{"compound": "orthorhombic NiGe", "space_group": "Pnma", "method": "PBE", "mean density of states in a window of roughly ±0.2 eV centred on EF [states/eV per atom]": 0.272}
{"compound": "MoSiC2", "space_group": "P3m1", "method": "vdW-DF", "remark": "doubtful", "mean density of states in a window of roughly ±0.2 eV centred on EF [states/eV per atom]": 0.281}
{"compound": "PdBiSb", "space_group": "P-1", "method": "PBE", "mean density of states in a window of roughly ±0.2 eV centred on EF [states/eV per atom]": 0.415}
{"compound": "Sr3Hg2", "space_group": "P4/mbm", "method": "revPBE", "remark": "doubtful", "mean density of states in a window of roughly ±0.2 eV centred on EF [states/eV per atom]": 0.932}